Computed values

According to LAK with a full core hole on r²SCAN geometries, an O atom (neighbours Zn at 1.94 Å (which has 4 O), Zn at 2.05 Å (4 O), In at 2.16 Å (6 O), In at 2.33 Å (6 O)) in amorphous indium-zinc oxide (2:1 In:Zn) (undefected host, quenched structure no. 1, broadening width 1 eV, energies corrected to reproduce the experimental peak in ZnO) (remark: such values missed their lab check; a learned potential made the glass) has an O K-edge absorption onset at a cross section of 0.25 Mb of 531.74 eV, an absorption-weighted mean photon energy ⟨E⟩ at the O K edge from 528 to 548 eV of 538.08 eV and a position of the only O K-edge absorption peak of 533.9 eV.
According to r²SCAN with half a core hole, an O atom (neighbours In at 2.12 Å (which has 6 O), In at 2.15 Å (4 O), In at 2.22 Å (6 O), In at 2.33 Å (5 O); 2.38 Å from the defect) at an O vacancy (charge 0; the missing O was bonded to 4 In; nearest metals In at 1.6 Å, In at 1.9 Å, In at 2.0 Å, In at 2.7 Å and In at 3.6 Å) in amorphous phase of In-Ga-Zn-O with 4:1:1 cation stoichiometry (1 eV broadening, energies calibrated against the measured ZnO peak) (remark: such values missed their lab check; a learned potential made the glass) has an O K-edge absorption onset at a cross section of 0.25 Mb of 530.55 eV, an absorption-weighted mean photon energy ⟨E⟩ at the O K edge from 528 to 548 eV of 538.25 eV, a photon energy of the 1st of 2 absorption maxima at the oxygen K edge of 533.2 eV and an energy of the 2nd of 2 peaks in the O K-edge XANES of 539.2 eV.
At the LAK with a full core hole on r²SCAN geometries level, an O atom (neighbours Ga at 1.93 Å (which has 5 O), Ga at 1.99 Å (5 O), In at 2.26 Å (6 O), In at 2.27 Å (6 O); 1.67 Å from the defect) at an O vacancy (charge +2; the missing O was bonded to 3 Ga; nearest metals Ga at 1.6 Å, Ga at 2.1 Å, Ga at 2.7 Å, Ga at 2.7 Å and In at 3.2 Å) in amorphous InGaZnO4 (cooled at 3 K/ps) (1 eV broadening, energy scale calibrated to ZnO's measured peak) (remark: such values missed their lab check; a learned potential made the glass; includes a lasting rearrangement of the glass) shows an O K-edge absorption onset at a cross section of 0.25 Mb of 532.10 eV, an absorption-weighted mean photon energy ⟨E⟩ at the O K edge from 528 to 548 eV of 538.89 eV, a photon energy of the 1st of 2 absorption maxima at the oxygen K edge of 533.8 eV and an energy of the 2nd of 2 peaks in the O K-edge XANES of 540.9 eV.
According to r²SCAN with half a core hole, an O atom (neighbours Zn at 1.96 Å (which has 4 O), Zn at 2.09 Å (4 O), In at 2.18 Å (5 O), In at 2.20 Å (5 O)) in amorphous phase of In-Ga-Zn-O with 2:1:2 cation stoichiometry (undefected host, quenched structure no. 5, broadening width 1 eV, energies corrected to reproduce the experimental peak in ZnO) (remark: such values missed their lab check; a learned potential made the glass) has an O K-edge absorption onset at a cross section of 0.25 Mb of 531.40 eV, an absorption-weighted mean photon energy ⟨E⟩ at the O K edge from 528 to 548 eV of 538.48 eV, a photon energy of the 1st of 3 absorption maxima at the oxygen K edge of 533.4 eV, an energy of the 2nd of 3 peaks in the O K-edge XANES of 536.0 eV and an oxygen K-edge NEXAFS peak position (3rd peak out of 3) of 539.3 eV.
According to r²SCAN with a full core hole, an O atom (of a hydroxyl; neighbours Ga at 1.87 Å (which has 4 O), In at 2.18 Å (6 O); H at 1.028 Å; 1.03 Å from the defect) at interstitial H (charge +1; as a hydroxyl; nearest metals Ga at 2.3 Å, Zn at 2.5 Å, Ga at 2.7 Å, In at 2.7 Å and Ga at 3.0 Å) in amorphous phase of In-Ga-Zn-O with 3:2:1 cation stoichiometry (1 eV broadening, energies calibrated against the measured ZnO peak) (remark: such values missed their lab check; a learned potential made the glass) has an O K-edge absorption onset at a cross section of 0.25 Mb of 533.46 eV, an absorption-weighted mean photon energy ⟨E⟩ at the O K edge from 528 to 548 eV of 539.60 eV, a photon energy of the 1st of 2 absorption maxima at the oxygen K edge of 534.9 eV and an energy of the 2nd of 2 peaks in the O K-edge XANES of 540.2 eV.
According to r²SCAN with half a core hole, an O atom (neighbours Zn at 1.86 Å (which has 4 O), Zn at 1.90 Å (4 O), Zn at 1.90 Å (4 O)) in amorphous indium-zinc oxide (1:2 In:Zn) (undefected host, quenched structure no. 6, broadening width 1 eV, energies corrected to reproduce the experimental peak in ZnO) (remark: such values missed their lab check; a learned potential made the glass) has an O K-edge absorption onset at a cross section of 0.25 Mb of 531.57 eV, an absorption-weighted mean photon energy ⟨E⟩ at the O K edge from 528 to 548 eV of 538.66 eV, a photon energy of the 1st of 3 absorption maxima at the oxygen K edge of 534.9 eV, an energy of the 2nd of 3 peaks in the O K-edge XANES of 536.8 eV and an oxygen K-edge NEXAFS peak position (3rd peak out of 3) of 539.4 eV.
According to r²SCAN with a full core hole, an O atom (neighbours Ga at 1.89 Å (which has 4 O), Ga at 1.90 Å (5 O), In at 2.18 Å (6 O)) in amorphous phase of In-Ga-Zn-O with 1:4:1 cation stoichiometry (undefected host, quenched structure no. 1, broadening width 1 eV, energies corrected to reproduce the experimental peak in ZnO) (remark: such values missed their lab check; a learned potential made the glass) has an O K-edge absorption onset at a cross section of 0.25 Mb of 532.88 eV, an absorption-weighted mean photon energy ⟨E⟩ at the O K edge from 528 to 548 eV of 538.55 eV, a photon energy of the 1st of 2 absorption maxima at the oxygen K edge of 534.7 eV and an energy of the 2nd of 2 peaks in the O K-edge XANES of 539.1 eV.
At the r²SCAN with half a core hole level, an O atom (neighbours Ga at 1.88 Å (which has 5 O), Ga at 2.01 Å (5 O), Zn at 2.02 Å (4 O), Zn at 2.30 Å (4 O)) in amorphous gallium-zinc oxide (5:1 Ga:Zn) (undefected host, quenched structure no. 5, broadening width 1 eV, energies corrected to reproduce the experimental peak in ZnO) (remark: such values missed their lab check; a learned potential made the glass) shows an O K-edge absorption onset at a cross section of 0.25 Mb of 532.45 eV, an absorption-weighted mean photon energy ⟨E⟩ at the O K edge from 528 to 548 eV of 539.00 eV, a photon energy of the 1st of 3 absorption maxima at the oxygen K edge of 534.3 eV, an energy of the 2nd of 3 peaks in the O K-edge XANES of 538.7 eV and an oxygen K-edge NEXAFS peak position (3rd peak out of 3) of 541.5 eV.
According to LAK with a full core hole on r²SCAN geometries, an O atom (neighbours In at 2.08 Å (which has 5 O), In at 2.20 Å (6 O), In at 2.22 Å (5 O), In at 2.34 Å (5 O); 2.47 Å from the defect) at an O vacancy (charge +2; the missing O was bonded to 3 In and 1 Zn; nearest metals In at 2.2 Å, In at 2.4 Å, Zn at 2.7 Å, In at 2.7 Å and Zn at 2.9 Å) in amorphous phase of In-Ga-Zn-O with 3:1:1 cation stoichiometry (1 eV broadening, energies calibrated against the measured ZnO peak) (remark: such values missed their lab check; a learned potential made the glass) has an O K-edge absorption onset at a cross section of 0.25 Mb of 531.28 eV, an absorption-weighted mean photon energy ⟨E⟩ at the O K edge from 528 to 548 eV of 538.32 eV, a photon energy of the 1st of 4 absorption maxima at the oxygen K edge of 532.7 eV, an energy of the 2nd of 4 peaks in the O K-edge XANES of 534.8 eV, an oxygen K-edge NEXAFS peak position (3rd peak out of 4) of 540.6 eV and a X-ray absorption peak energy E_p (O K edge, 4th of 4 peaks) of 543.6 eV.
According to r²SCAN with a full core hole, an O atom (neighbours Zn at 1.80 Å (which has 3 O), Ga at 1.91 Å (4 O), Zn at 2.08 Å (4 O); 2.21 Å from the defect) at an O vacancy (charge +2; the missing O was bonded to 1 Ga and 3 Zn; nearest metals Ga at 2.0 Å, Zn at 2.1 Å, Zn at 2.6 Å, Zn at 2.7 Å and Ga at 3.2 Å) in amorphous gallium-zinc oxide (1:5 Ga:Zn) (1 eV broadening, energies calibrated against the measured ZnO peak) (remark: such values missed their lab check; a learned potential made the glass) has an O K-edge absorption onset at a cross section of 0.25 Mb of 531.45 eV, an absorption-weighted mean photon energy ⟨E⟩ at the O K edge from 528 to 548 eV of 538.85 eV, a photon energy of the 1st of 4 absorption maxima at the oxygen K edge of 533.0 eV, an energy of the 2nd of 4 peaks in the O K-edge XANES of 535.4 eV, an oxygen K-edge NEXAFS peak position (3rd peak out of 4) of 543.4 eV and a X-ray absorption peak energy E_p (O K edge, 4th of 4 peaks) of 547.0 eV.
According to r²SCAN with half a core hole, an O atom (neighbours Zn at 1.84 Å (which has 4 O), Zn at 1.85 Å (4 O), Zn at 1.94 Å (4 O)) in amorphous gallium-zinc oxide (1:1 Ga:Zn) (undefected host, quenched structure no. 1, broadening width 1 eV, energies corrected to reproduce the experimental peak in ZnO) (remark: such values missed their lab check; a learned potential made the glass) has an O K-edge absorption onset at a cross section of 0.25 Mb of 531.65 eV, an absorption-weighted mean photon energy ⟨E⟩ at the O K edge from 528 to 548 eV of 538.87 eV, a photon energy of the 1st of 4 absorption maxima at the oxygen K edge of 537.5 eV, an energy of the 2nd of 4 peaks in the O K-edge XANES of 539.2 eV, an oxygen K-edge NEXAFS peak position (3rd peak out of 4) of 541.7 eV and a X-ray absorption peak energy E_p (O K edge, 4th of 4 peaks) of 544.6 eV.
According to r²SCAN with a full core hole, an O atom (of a hydroxyl; neighbours Zn at 1.91 Å (which has 4 O), Zn at 2.01 Å (4 O), Zn at 2.09 Å (5 O); H at 0.993 Å; 0.99 Å from the defect) at interstitial H (charge +1; as a hydroxyl; nearest metals Ga at 2.3 Å, Zn at 2.4 Å, Zn at 2.4 Å, Ga at 2.7 Å and Zn at 2.7 Å) in amorphous phase of In-Ga-Zn-O with 1:3:2 cation stoichiometry (1 eV broadening, energies calibrated against the measured ZnO peak) (remark: such values missed their lab check; a learned potential made the glass) has an O K-edge absorption onset at a cross section of 0.25 Mb of 533.95 eV, an absorption-weighted mean photon energy ⟨E⟩ at the O K edge from 528 to 548 eV of 540.04 eV, a photon energy of the 1st of 2 absorption maxima at the oxygen K edge of 539.9 eV and an energy of the 2nd of 2 peaks in the O K-edge XANES of 547.1 eV.
At the r²SCAN with half a core hole level, the mean spectrum of 8 random O atoms in amorphous phase of In-Ga-Zn-O with 2:1:1 cation stoichiometry (undefected host, quenched structure no. 8, broadening width 1 eV, energies corrected to reproduce the experimental peak in ZnO) (remark: such values missed their lab check; a learned potential made the glass) shows an O K-edge absorption onset at a cross section of 0.25 Mb of 532.10 eV, an absorption-weighted mean photon energy ⟨E⟩ at the O K edge from 528 to 548 eV of 538.74 eV, a photon energy of the 1st of 2 absorption maxima at the oxygen K edge of 534.7 eV and an energy of the 2nd of 2 peaks in the O K-edge XANES of 538.0 eV.
At the LAK with a full core hole on r²SCAN geometries level, an O atom (neighbours Zn at 1.93 Å (which has 4 O), Zn at 1.96 Å (5 O), Zn at 1.99 Å (4 O), Zn at 2.06 Å (4 O)) in amorphous phase of In-Ga-Zn-O with 2:1:3 cation stoichiometry (undefected host, quenched structure no. 5, broadening width 1 eV, energies corrected to reproduce the experimental peak in ZnO) (remark: such values missed their lab check; a learned potential made the glass) shows an O K-edge absorption onset at a cross section of 0.25 Mb of 532.33 eV, an absorption-weighted mean photon energy ⟨E⟩ at the O K edge from 528 to 548 eV of 538.31 eV, a photon energy of the 1st of 3 absorption maxima at the oxygen K edge of 534.7 eV, an energy of the 2nd of 3 peaks in the O K-edge XANES of 536.6 eV and an oxygen K-edge NEXAFS peak position (3rd peak out of 3) of 543.9 eV.
At the LAK with a full core hole on r²SCAN geometries level, the mean spectrum of 8 random O atoms in amorphous indium-gallium oxide (3:1 In:Ga) (undefected host, quenched structure no. 8, broadening width 1 eV, energies corrected to reproduce the experimental peak in ZnO) (remark: such values missed their lab check; a learned potential made the glass) shows an O K-edge absorption onset at a cross section of 0.25 Mb of 531.65 eV, an absorption-weighted mean photon energy ⟨E⟩ at the O K edge from 528 to 548 eV of 538.46 eV, a photon energy of the 1st of 2 absorption maxima at the oxygen K edge of 533.8 eV and an energy of the 2nd of 2 peaks in the O K-edge XANES of 539.1 eV.
At the r²SCAN with a full core hole level, an O atom (neighbours Ga at 1.85 Å (which has 4 O), Ga at 1.87 Å (4 O), Ga at 1.91 Å (4 O); 2.35 Å from the defect) at an O vacancy (charge +2; the missing O was bonded to 4 Ga; nearest metals Ga at 2.1 Å, Ga at 2.1 Å, Ga at 2.1 Å, Ga at 2.2 Å and Ga at 3.3 Å) in amorphous indium-gallium oxide (1:2 In:Ga) (1 eV broadening, energies calibrated against the measured ZnO peak) (remark: such values missed their lab check; a learned potential made the glass) shows an O K-edge absorption onset at a cross section of 0.25 Mb of 532.76 eV, an absorption-weighted mean photon energy ⟨E⟩ at the O K edge from 528 to 548 eV of 538.99 eV, a photon energy of the 1st of 4 absorption maxima at the oxygen K edge of 534.0 eV, an energy of the 2nd of 4 peaks in the O K-edge XANES of 536.0 eV, an oxygen K-edge NEXAFS peak position (3rd peak out of 4) of 539.2 eV and a X-ray absorption peak energy E_p (O K edge, 4th of 4 peaks) of 542.0 eV.